crystal; functional; valence offset (film less substrate) [eV]; conduction offset (film less substrate) [eV]
orthorhombic CaTiO3(100)/C-type Lu2O3(110) heterojunction; r2SCAN+rVV10 with HSE06 band edges; -1.24; -3.03
P3121 BeF2(10-10) on R-3c AlF3(11-20), fit 2; r2SCAN+rVV10 with HSE06 band edges; -0.337; -0.0175
Pm-3m BaSnO3(100) on I41/a BaMoO4(001); r2SCAN+rVV10 with HSE06 band edges; 1.44; -1.50
tetragonal HgI2(001)/orthorhombic LaOS(201) heterojunction; r2SCAN+rVV10 with HSE06 band edges; -1.38; -2.12
SiO2(100) [P4_12_12]/trigonal GeO2(10-11) heterojunction; r2SCAN+rVV10 with HSE06 band edges; 0.358; 2.48
cubic In2O3(100)/orthorhombic GeAsSe(001) heterojunction; r2SCAN+rVV10 with HSE06 band edges; -1.71; -1.38
F-43m ZnS(110) on Pnna SnWO4(010); r2SCAN+rVV10 with HSE06 band edges; 0.107; 1.73
cubic CdF2(110)/monoclinic LaTaO4(001) heterojunction, fit 2; r2SCAN+rVV10 with HSE06 band edges; -2.06; -1.84